(0001) face of beta-Si₃N₄ bearing 6.0 NH₂ and 6.0 NH species per square nanometre, Ga atom (in CH5GaN; bonded to N and C, and to 2 N of the surface) of the adsorbed product of the step N-GaMe2* + NH3 → N-GaMe(NH2)* + CH4 (earlier: GaMe3 binds at N-H and loses Me as CH4), θ = 0.67 nm⁻² | r2SCAN+rVV10 (remark: the product may have lower forms) | bond length d(Ga-N): 1.88 Å | bond length d(Ga-C): 1.99 Å | closest Ga–N contact distance to the surface: 1.94 Å | longest adsorbate–surface Ga–N bond: 2.07 Å | vertical distance above the highest heavy atom of the adsorbate-free surface: 0.3 Å